We ran GFN1-xTB (tight binding) on B2PAs (P-4m2) (+1.5% biaxial strain in the (100) plane, other dimensions held) and found that its total energy per atom referenced to zero strain is 6.930 meV atom⁻¹ and its average of the two in-plane principal stresses (tension taken as positive) is 5.708 GPa.
When NaGeSb (P63mc) (+2% biaxial strain in the (0001) plane, other dimensions held) is calculated with PET-OMat-S (machine-learned potential), the total energy per atom referenced to zero strain is 5.349 meV atom⁻¹ and the average of the two in-plane principal stresses (tension taken as positive) is 1.435 GPa.
When Bi2GeO5 (Cmc21) (+2% biaxial strain in the (001) plane) is calculated with r2SCAN+rVV10, the total energy per atom referenced to zero strain is 6.833 meV atom⁻¹ and the average of the two in-plane principal stresses (tension taken as positive) is 3.666 GPa.
We ran PBEsol on Y2O2Se (P-3m1) (+3.6% biaxial strain in the (0001) plane) and found that its total energy per atom referenced to zero strain is 27.62 meV atom⁻¹ and its average of the two in-plane principal stresses (tension taken as positive) is 6.903 GPa.
When Sr2Ca2Ru4SiGe3 (I4mm) (+2.4% biaxial strain in the (001) plane, other dimensions held) is calculated with MACE-MPA-0 (machine-learned potential), the total energy per atom referenced to zero strain is 13.68 meV atom⁻¹ and the average of the two in-plane principal stresses (tension taken as positive) is 3.978 GPa.
We ran PET-MAD-S 1.6 (machine-learned potential) on ZrPtGa (P63/mmc) (+0.75% uniaxial strain along [11-20]) and found that its total energy per atom referenced to zero strain is 0.507 meV atom⁻¹ and its tension-positive uniaxial stress is 1.264 GPa.
We ran PET-OMat-S (machine-learned potential) on Si2CGe (P3m1) (+2.4% biaxial strain in the (0001) plane, other dimensions held) and found that its total energy per atom referenced to zero strain is 10.60 meV atom⁻¹ and its average of the two in-plane principal stresses (tension taken as positive) is 4.391 GPa.
When LiBa4CuC2O10 (I-42m) (+1.5% uniaxial strain along [100]) is calculated with r2SCAN, the total energy per atom referenced to zero strain is 1.209 meV atom⁻¹ and the tension-positive uniaxial stress is 1.821 GPa.